Calculated properties

SiO2 (P212121), -1% biaxial strain in the (001) plane; MACE-MPA-0 (machine-learned potential); strain-induced change in total energy: 0.456 meV atom⁻¹; mean in-plane normal stress in the tension-positive convention: -0.473 GPa
Ti2TaIr (Ama2); PBEsol; formation energy: -0.57 eV/atom
Ba3Sr3Ir3Al2Ga (Cm, #8), uniaxially strained by -1.6% along [010]; r²SCAN+D3(BJ)-ATM+SOC; electronic density of states near the Fermi level (within about 0.4 eV): 0.758 states/eV per atom
RhLi7 (Fm-3m, #225); RPA@r²SCAN (remark: doubtful: it includes the strain energy of another functional's geometry); formation energy: 0.01 eV/atom
CuGaOSe (P3m1), at 5 GPa; r2SCAN; volume change: -5.657 %
BAlN2 (Pca21), -3% biaxial strain in the (001) plane; PBEsol; cell volume per atom: 7.5 Å³/atom
BaPd2As2 (C2/m, #12), P = 3 GPa; PET-OMat-S (machine-learned potential); cell volume per atom: 20.9 Å³/atom
Ge6S3Se2Te (Cm, #8); PET-OMAD-S (machine-learned potential) (remark: without LO-TO splitting); maximum zone-center phonon frequency (no LO-TO splitting): 268 1/cm
VPtPdCu (F-43m, #216); r2SCAN; electronic density of states near the Fermi level (within about 0.2 eV): 1.010 states/eV per atom; mean carrier speed at the Fermi energy: 2.259 10⁵ m/s
C2H2Cl4 (P21/c, #14), P = 2 GPa; SevenNet-l3i5+D3(BJ) (machine-learned potential); cell volume per atom: 15.4 Å³/atom
Cu2HgSnSTe3 (Cm, #8), uniaxially strained by +1% along [010]; PBEsol; cell volume per atom: 27.2 Å³/atom
W3Pb (Pm-3n, #223), +1.5% biaxial strain parallel to (111), zero out-of-plane strain; r²SCAN+rVV10; electronic density of states near the Fermi level (within about 0.2 eV): 0.580 states/eV per atom; strain-induced change in total energy: 12.57 meV atom⁻¹; mean in-plane normal stress in the tension-positive convention: 7.667 GPa